{"compound": "a-SiO2 (4.1 OH/nm²)", "system": "reaction O-H* + HfCp(NMe2)3 → O-Hf(C5H5)(NMe2)2* + HNMe2 (HfCp(NMe2)3 = (cyclopentadienyl)tris(dimethylamido)hafnium) at a full inhibitor layer of (dimethylamino)trimethylsilane (bound by SiMe3(NMe2) + H* → SiC3H9* + C2H7N; 2.8 per nm²), 1.45 nm² cell", "method": "HSE06-D3(BJ)//r2SCAN+rVV10", "remark": "not checked against measurements; from a constrained structure, not a true saddle; one patch of a glass that a learned potential made; the slab has a lower form", "apparent barrier (transition state vs. separated reactants) [eV]": 1.62, "activation energy from the adsorbed state [eV]": 2.30, "ΔETS = ETS(with inhibitor) − ETS(without inhibitor), best site on each surface [eV]": 3.28}
{"compound": "H at an interstitial site near the interface between (1-100)-oriented 4H-SiC and its SiO2 overlayer", "system": "2.9 Å into the 4H-SiC from interface 1, bonded to 1 C + 1 Si at charge +1, bonded to 3 Si at charge -1, Fermi level at the VBM of 4H-SiC, against H2 molecules", "method": "HISS", "remark": "one site in one model; its depth differs with its charge; not checked against measurements", "E_f (q = -1) [eV]": 4.67}
{"compound": "gallium antimonide (GaSb)", "system": "substitutional germanium impurity at the gallium site, charge +1, no free-carrier scattering, 1e20 defects/cm³", "method": "r2SCAN + T-matrix and Boltzmann transport", "remark": "this method missed its lab check on dopants that give free carriers; the defect's scattering is probably a little low; the change in the bonds probably reaches beyond the atoms calculated", "lattice thermal conductivity κL at room temperature including only the force-constant perturbation of the defect [W/m-K]": 34.2}
{"compound": "Ga-site Sn with added H close to the a-Al2O3/a-InGa3Zn2O8 interface", "system": "0.7 Å into the amorphous InGa3Zn2O8 from interface 1", "method": "r2SCAN meta-GGA", "remark": "one site in one model; this method missed its lab check", "d(O-H), q = +2 [Å]": 0.977, "ν̃_harm(O-H), charge state +2 [1/cm]": 3448, "anharmonically corrected O-H stretching frequency, q = +2 [1/cm]": 3164, "harmonic O–deuterium stretch wavenumber, q = +2 [1/cm]": 2510, "anharmonically corrected O-D stretch wavenumber for charge state +2 [1/cm]": 2361}
{"compound": "amorphous In2O3 containing an O_i defect", "system": "mean over sites, Fermi level at the conduction band minimum, against ½O2", "method": "HISS", "remark": "a learned potential made the glass; not checked against measurements, and a related check on crystals missed", "E_f (q = 0) [eV]": 0.74, "E_f (q = -2) [eV]": -1.00}
{"compound": "germanium (Ge)", "system": "substitutional platinum dopant, net spin 1 μB at charge -1 and 0 μB at charge -2", "method": "r2SCAN meta-GGA", "remark": "the spin is unsure; one charge would lose its carrier to a band; such barriers missed their lab check, and real ones can be far lower", "classical barrier for electron capture at charge state -1 (configuration-coordinate diagram) [eV]": 0.16, "Marcus electron-capture barrier, q = -1 [eV]": 0.14, "nonradiative hole capture barrier in the Marcus approximation, charge state -2 before capture [eV]": 1.25}
{"compound": "bare Si(100), with buckled dimers (p(2×2))", "system": "band of the skeletal bend at N bonded to two C and Si (mixed with the motion of the slab's own bonds; the higher in wavenumber of 2 such; one mode per cell) at the reacting site after the step Hf(NEtMe)4 → Hf(NEtMe)3* + NEtMe*, 1.2 nm² cell", "method": "r2SCAN+rVV10", "remark": "not checked against measurements; this method's intensities are noisy on Si and Ge, and weak ones by twofold or more; the product may have lower forms; less sure, as it couples to atoms that were held", "IR intensity per cell with the field normal to the surface [km/mol]": 0.6}
{"compound": "AlH2(N(CH3)3)(ads) → AlH2(ads) + N(CH3)3(ads) on CoAl(110) (Al/Co-terminated)", "method": "harmonic transition-state theory on RPBE//rev-vdW-DF2", "log10 of the forward rate constant in s⁻¹ at 200 °C": 7.3, "log10 of the forward rate constant in s⁻¹ at 300 °C": 8.4, "log10 of the forward rate constant in s⁻¹ at 400 °C": 9.1, "log10 of the backward rate constant in site⁻¹ s⁻¹ at 300 °C and unit coverages": 11.3}
{"compound": "bare β-Si3N4(10-10)", "system": "surface Si atom (bonded to 4 N; 0.6 Å below the surface's top heavy atom; one of 3 alike)", "method": "r2SCAN ΔSCF on r2SCAN+rVV10 geometries", "remark": "its lab check passed, but had no case like this", "Si 2p3/2 photoelectron peak position on a vacuum-referenced binding-energy scale calibrated with one experimental line [eV]": 108.38, "Si 2p3/2 relative binding energy (substrate line set to zero) [eV]": 0.99, "Si 2p3/2 initial-state shift vs. the substrate line [eV]": 1.06, "Si 2p3/2 core-level shift from the substrate line (final-state part only) [eV]": -0.07}
{"compound": "hexagonal tungsten carbide (WC)", "space_group": "P-6m2", "system": "WC-type structure, in tension along [2-1-10], other stresses relaxed", "method": "DFT (PBEsol)", "σ_true at 1% tensile strain [GPa]": 6.10, "σ_true at 2.5% tensile strain [GPa]": 14.6, "σ_true at 5% tensile strain [GPa]": 26.8, "σ_true at 7.5% tensile strain [GPa]": 37.2, "σ_true at 10% tensile strain [GPa]": 46.0, "σ_true at 12.5% tensile strain [GPa]": 52.9}
{"compound": "first transition state in the aqueous oxidation of the Si-Si bond of Si(SiH3)F2-SiH3 (a cluster model of silicon) by H2O2 with F⁻", "system": "3 further explicit waters, etchant at 1 mol/L, its parts already together, multistep oxidation; at this point: Si-O forms and 2 H transfers", "method": "ωB97M-V/SMD//B3LYP-D4", "Si-Si Wiberg bond order (bond to the leaving group)": 0.91, "intrinsic atomic orbital partial charge on the central silicon atom [e]": 1.15, "intrinsic atomic orbital (IAO) charge of the departing silicon [e]": 0.32, "Wiberg index of the developing Si···O bond": 0.39}
{"compound": "formation of surface-bound ethylcyclopentadienyl and SiH3 from adsorbed cyclo[C(CH2CH3)(SiH3)CHCHCHCH] on the Si termination of CoSi2(111)", "method": "RPBE//rev-vdW-DF2", "remark": "the reactant is unbound in this method, so this means little", "forward barrier Ea,fwd, referenced to the adsorbed reactant [eV]": 0.83}